We ran DFT-PBEsol on Al₈Mo₃ (C2/m, No. 12) (remark: it has a gap in HSE06, so may be no metal) and found that its lattice parameter a is 9.1635 angstrom, its lattice constant b is 3.6245 angstrom and its lattice constant c is 10.0059 angstrom.
We ran HSE06 ΔSCF on r²SCAN+rVV10 geometries on a surface Al atom (bonded to 3 O, and to N of the adsorbate; 0.3 Å above the adsorbate-free surface's top heavy atom) beside intact adsorbed NMe3 on pristine α-Al₂O₃(0001) (coverage 0.73 per nm²) (remark: its calibration, in a metal, may not carry over) and found that its Al 2p3/2 binding energy (referenced to the vacuum level of the adsorbate-free surface, calibrated to one measured line) is 78.05 eV.
We ran DFT-r2SCAN on an In atom (neighbours O at 2.08, 2.14, 2.21, 2.23, 2.26 and 2.35 Å; nearest metal Zn at 3.11 Å; 5.01 Å from the defect) at an O vacancy holding one H (charge 0; as H on metal; the missing O was bonded to 4 In; nearest metals In at 2.1 Å, In at 2.1 Å, In at 2.6 Å, In at 2.6 Å and In at 2.9 Å) in a-InGaZnO (In:Ga:Zn = 3:1:1) (remark: not checked against measurements; a learned potential made the glass; it may ionize in a larger cell; this method's Ga and In couplings were 30 to 70% too small in two measured radicals; the isotropic part lacks core polarization; this form is never the stable one in HSE06) and found that its a_iso(¹¹⁵In) is 163 MHz, its smallest-magnitude principal value of the ¹¹⁵In hyperfine tensor is 161 MHz, its ¹¹⁵In A-tensor principal value (middle by absolute value) is 161 MHz and its ¹¹⁵In hyperfine interaction along the principal axis of strongest coupling is 167 MHz.
When the gas-phase dissociative ionization e⁻ + Fe(dmbd) → Fe⁺ + dmbd + 2 e⁻ (dmbd: 2,3-dimethylbutadiene) is calculated with PBE0-D3(BJ)//ωB97X-D3(BJ) (remark: not checked against measurements; a ground state's spin is unsure), the thermochemical threshold at 0 K is 8.76 eV.
We ran r²SCAN+rVV10 with PBEsol's Born charges and ε∞ on Ruddlesden-Popper Ca4Ti3O10 (stress-free, space group P21/c, the ideal Ruddlesden-Popper cell's axes a ≤ b, single domain at 0 K and fixed strain) (remark: this method missed its lab check; the Ruddlesden-Popper cell can't hold tilts that may lower it) and found that its dielectric constant along b between fields of ±1 MV/cm is 123, its b-axis polarization induced by an electric field of 1 MV/cm is 10.80 μC/cm2 and its volumetric capacitive energy density at 1 MV cm⁻¹ along b is 4.78 J/cm³.
We ran ωB97M(2)//PBE0-D3(BJ) on the gas-phase reaction AlMe2(NHtBu) → AlMe2(NH2) + Me2C=CH2 (remark: not checked against measurements) and found that its one-step enthalpic barrier at 298 K is 304.0 kJ mol⁻¹.
When substitutional N at the O site in a-InGaZnO with In:Ga:Zn = 4:2:3 (at an O site originally bonded to Ga at 1.85 Å, Zn at 1.87 Å, In at 2.14 Å) is calculated with DD-PBE0 (remark: a learned potential made the glass; not checked against measurements, and a related check on crystals missed; one site in one model), the (+/-) CTL below the CBM is 1.07 eV and the (+/-) CTL above the VBM is 1.90 eV.
When gaseous Zr(O)H2 (name: dihydridooxozirconium) is calculated with ωB97M-V//ωB97X-D3(BJ), the Zr-centred 4d character of the orbital holding the additional electron in the structurally relaxed anion is 52 %, the Zr-centred 5s character of the orbital holding the additional electron in the structurally relaxed anion is 29 %, the excess-electron orbital weight outside the occupied free-atom shells (relaxed anion) is 17 % and the rms radius of the added electron's orbital at the anion equilibrium geometry is 1.9 angstrom.